Simulation summary

r²SCAN+SOC + Boltzmann transport with a constant relaxation time predicts that La2NiGa10 (space group I4/mmm, tetragonal) (r2SCAN lattice parameters and atomic positions) (remark: the same calculation in r2SCAN missed its lab check on Hall coefficients for a constant mean free path; a component's sign depends on the scattering that is assumed; so anisotropic that a polycrystal's value can lie far from the mean) has an ordinary weak-field Hall coefficient at 295 K (negative if electron-like) (field along a) of 13.9 ×10⁻¹⁰ m³/C, an ordinary weak-field Hall coefficient at 295 K (negative if electron-like) (field along c) of 5.03 ×10⁻¹⁰ m³/C and an ordinary weak-field Hall coefficient at 295 K (negative if electron-like) (averaged over directions) of 10.9 ×10⁻¹⁰ m³/C.
r²SCAN+rVV10 gives O3 on F-functionalized α-cristobalite SiO2(101) (4.9 F per nm²) (non-dissociative adsorption, θ = 0.61 nm⁻²) (remark: not checked against measurements) an adsorption energy (negative if bound) of -0.29 eV.
DD-r²SCAN gives Ga on Al's site in alpha-Al2O3 (space group R-3c) (in its lowest form at each charge) (remark: not checked against measurements) a relaxation volume (charge 0) of 2.7 Å³, a slope of the formation energy with tensile biaxial strain in the (001) plane (charge 0) of -81 meV/% and a slope of the formation energy with tensile strain under uniaxial stress along [100] (charge 0) of -29 meV/%.
rev-vdW-DF2 predicts that Ta(CH3O)3(NH3)* → Ta(CH3O)2(NH3)* + CH3O* on TaN(10-11) (ε phase, N-term.) has a Ta-O distance in the transition state (breaking bond) of 2.65 Å, a magnitude of the transition state's imaginary frequency (rigid slab) of 125 cm-1, a net Bader charge on the adsorbate in the transition state of 0.17 e and a zero-point correction to the forward barrier of -0.06 eV.
HSE06 hybrid DFT gives the complex formed by a fluorine-on-oxygen substitution and a nitrogen-on-oxygen substitution (F_O–N_O) in HfO2 (hafnium(IV) oxide) (space group Pca21, orthorhombic) (minimum-energy configuration at every charge state) (remark: the supercell may bias an open shell's anisotropy; its two charges lie on unlike sites or axes; not checked against measurements) a transition level above the valence band top at a hydrostatic volume change of -1.5% (+1/0) of 1.745 eV, a transition level above the valence band top at a hydrostatic volume change of +1.5% (+1/0) of 1.758 eV, a transition level above the valence band top at -2% biaxial strain in the (001) plane (+1/0) of 1.713 eV, a transition level above the valence band top at +2% biaxial strain in the (001) plane (+1/0) of 1.797 eV, a transition level above the valence band top at -1% strain under uniaxial stress along [100] (+1/0) of 1.721 eV and a transition level above the valence band top at +1% strain under uniaxial stress along [100] (+1/0) of 1.779 eV.
r²SCAN on r²SCAN+rVV10 geometries predicts that one H2 molecule in Si2N2O (amorphous) (one cell's bottleneck, 5 Si/5 N ring, center 2.09 Å from nearest undisplaced glass atom, min. contact H–O 2.21 Å) (remark: not checked against measurements; a learned potential made the glass) has a barrier to permeation (highest point of the easiest path through the glass, relative to the free gas) of 1.25 eV and a barrier to diffusion (highest point of the easiest path through the glass, relative to the lowest site) of 1.13 eV.
r²SCAN-D4//ωB97X-D3(BJ) gives the dissociation of gaseous W(CO)4(OH2) into W(CO)3(OH2) and CO (remark: not checked against measurements) a bond dissociation energy at 0 K of 2.09 eV.
r²SCAN+rVV10 gives the O2/β-Ga2O3(010) adsorption system, bare surface (non-dissociative adsorption, θ = 0.73 nm⁻²) (remark: the program warned about an electronic state; the gap nearly closes, so it's sensitive to the cell and method; the surface is metastable, as it has a lower form) a nonlocal dispersion term of the adsorption energy of -0.12 eV, a zero-point energy change on adsorption of 0.06 eV and a highest harmonic wavenumber of the adsorbate of 1207 cm-1.
HISS predicts that an O vacancy in amorphous In-Ga-Zn oxide (In:Ga:Zn = 4:2:3) (168-atom sample no. 1, Fermi level at the conduction band minimum, against ½O2) (remark: a learned potential made the glass; not checked against measurements; corrected for the glass's own relaxation) has a formation energy at the most stable site (charge +2) of 2.69 eV.
HSE06 hybrid DFT predicts that polar orthorhombic (Pca21) HfO2 with Si on 12.5% of the cation sites, with the dopants filling adjacent cation planes in turn, normal to the polar phase's a axis (stress-free, Hf28Si4O64 cell, single domain, axis 1 the long one and 3 along the polarization as counted from fluorite) (remark: not checked against measurements) has an elastic constant C44 of 94 GPa, an elastic constant C55 of 67 GPa and an elastic constant C66 of 116 GPa.
harmonic transition-state theory on rev-vdW-DF2 gives the reaction CHNC* → CH* + CN* on Mo(111) (remark: this method missed its lab check on barriers) a log10 of the forward rate constant in s⁻¹ (200 °C) of 6.6, a log10 of the forward rate constant in s⁻¹ (300 °C) of 7.7, a log10 of the forward rate constant in s⁻¹ (400 °C) of 8.6 and a log10 of the backward rate constant in s⁻¹ (300 °C, per site at unit coverages) of -1.8.
r2SCAN meta-GGA predicts that the perfect basal screw dislocation in AlN (aluminium nitride) (space group P63mc, hexagonal) (Burgers vector 1/3⟨11-20⟩, line along ⟨11-20⟩, core structure: glide set, reconstructed with a double period, dipole array with cores 15 Å apart) (remark: not checked against measurements) has a shortest Al-N bond (at the core) of 1.83 Å, a longest Al-N bond (at the core) of 2.02 Å, a N-N bond length (at the core) of 1.62 Å and a Al-Al bond length (at the core) of 2.64 Å.